Simulation summary

CsAu (Fm-3m), (100) surface by r2SCAN+rVV10 → ionization energy 4.64 eV; vs expt.: CsAu (Pm-3m): ionisation energy = 4 eV (photoemission threshold)
CaLaAgSe3(101) (Pnma, orthorhombic) by r²SCAN → ionization energy 5.39 eV
orthorhombic-I ZrO2(211) (Pbca, orthorhombic) by r²SCAN → ionization energy 6.91 eV
Cs5TlSc2(BO3)4(0001) (P-3m1, trigonal) by r²SCAN → ionization energy 1.63 eV
Zn7(CN2)6(OH)F(010) (Cm, monoclinic) by r2SCAN+rVV10 → ionization energy 5.89 eV
Cs5SiBiAs2 (Pnma), (100) surface by r²SCAN → ionization energy 2.28 eV
ZnGa2Te4 (I-42m), (103) surface by r²SCAN → ionization energy 5.63 eV
ordered MgTe0.75S0.25(11-20) (P3m1, trigonal) by r2SCAN+rVV10 → ionization energy 6.03 eV
NaAlAs4(102) (Pnma, orthorhombic) by r2SCAN+rVV10 → ionization energy 4.28 eV
Gd2ZnAs2O(0001) (R-3m, rhombohedral) by r²SCAN → ionization energy 4.23 eV
ZnAlAsS (R3m), (11-20) surface by r²SCAN → ionization energy 5.75 eV
Si2Te3(10-10) (P6122, hexagonal) by r²SCAN → ionization energy 5.39 eV
AlSb3O6(001) (P21, monoclinic) by r2SCAN+rVV10 → ionization energy 5.53 eV
ordered KIn0.5Ga0.5Sn2(10-1) (P21, monoclinic) by r2SCAN+rVV10 → ionization energy 3.22 eV
Ba3CaTe2S3(10-10) (P63/m, hexagonal) by r2SCAN+rVV10 → ionization energy 3.88 eV
KAuO2(100) (Pmmm, orthorhombic) by r²SCAN → ionization energy 3.01 eV
aeschynite-type CaNb2O6(201) by r²SCAN → ionization energy 6.42 eV
BeAl4Te7(101) (C2, monoclinic) by r²SCAN → ionization energy 5.91 eV
NaCoPtO4(010) (Pmmn, orthorhombic), non-spin-polarized by r²SCAN → ionization energy 2.46 eV
ZrSeS2(001) (P21/m, monoclinic) by r2SCAN+rVV10 → ionization energy 5.94 eV
Ba4ScSnSb2O12(0001) (R-3m, rhombohedral) by GGA-PBEsol → ionization energy 5.00 eV
NiB4O7(100) (Ama2, orthorhombic) by r2SCAN+U → ionization energy 8.12 eV
Cu2PaTe3(001) (Cmcm, orthorhombic) by r2SCAN+rVV10 → ionization energy 5.10 eV
HfAl4C4(10-10) (P63mc, hexagonal) by r²SCAN → ionization energy 4.17 eV